DFT results

| crystal | case | method | remark | log10 uptake-rate ratio, Mo(110) over SiO2, at 150 °C (lower bound) | log10 uptake-rate ratio, Mo(110) over SiO2, at 250 °C (lower bound) | log10 uptake-rate ratio, Mo(110) over SiO2, at 350 °C (lower bound) | upper limit of log10 of the uptake rate on Mo(110) over that on SiO2 at 150 °C | upper limit of log10 of the uptake rate on Mo(110) over that on SiO2 at 250 °C | upper limit of log10 of the uptake rate on Mo(110) over that on SiO2 at 350 °C |
|---|---|---|---|---|---|---|---|---|---|
| bare Mo(110) versus amorphous SiO2 with 4.1 OH per nm² | initial uptake of GaCl3 after the inhibitor aniline (100 Pa; a full layer wherever it stays), precursor at 10 Pa | transition-state theory on optB88-vdW//r2SCAN+rVV10 (no better than guessing on published processes) | r2SCAN+rVV10 missed its lab check on sticking probabilities; first steps on ideal surfaces, not a film's selectivity; one patch of a glass that a learned potential made; the limits are for a further step that takes 1 s or no time; the slab has a lower form; this approach missed its lab check on selectivity; uptake on Mo(110) is rough | -3.3 | -5.5 | -6.7 | 0.2 | 0.6 | 1.2 |